{"formula": "La2RhSe", "sg": "R-3m, rhombohedral", "xc": "HSEsol+SOC", "calculated band gap [eV]": 0.0}
{"formula": "Pb4S3Se (001) surface", "sg": "P21/m, monoclinic", "case": "slab thickness = 11.9 Å", "xc": "HSE06 hybrid DFT", "calculated band gap [eV]": 1.8}
{"formula": "Rh2Co8Pt", "sg": "C2/m, monoclinic", "xc": "r2SCAN meta-GGA", "calculated band gap [eV]": 0.0}
{"formula": "Cu3Au-type Pt3Sn (111) surface", "case": "slab thickness = 4.6 Å", "xc": "WC", "calculated band gap [eV]": 0.0}
{"formula": "Y2ScRh3", "case": "thin (010)-oriented layer, thickness ≈ 14 Å, indexed as {110} in the underlying cubic cell, Co substituted for the outermost Rh", "xc": "DFT (PBEsol)", "calculated band gap [eV]": 0.0}
{"formula": "Ag2Te3 (010) surface", "sg": "Immm, orthorhombic", "case": "slab thickness = 4.3 Å", "xc": "HISS", "calculated band gap [eV]": 0.0}
{"formula": "SrIrNiSb2", "sg": "P4/nmm", "case": "(100) surface, 13.6 Å film", "xc": "HISS", "calculated band gap [eV]": 0.0}
{"formula": "V9Mo", "sg": "C2/m, monoclinic", "xc": "DFT (PBEsol)", "calculated band gap [eV]": 0.0}
{"formula": "BaCa2PSb", "sg": "P4mm, tetragonal", "xc": "AM05", "calculated band gap [eV]": 1.6}
{"formula": "Mo4S5Se2Te", "sg": "Pm, monoclinic", "xc": "HISS", "calculated band gap [eV]": 1.6}
{"formula": "SrMg2Au4Al (10-10) surface", "sg": "R-3m, rhombohedral", "case": "slab thickness = 5.2 Å", "xc": "HSE06 hybrid DFT", "calculated band gap [eV]": 0.0}
{"formula": "Mg3MnO4", "sg": "I4/mmm", "case": "(100) surface, 4.3 Å film", "xc": "r²SCAN+rVV10", "remark": "not the ground state", "calculated band gap [eV]": 0.9}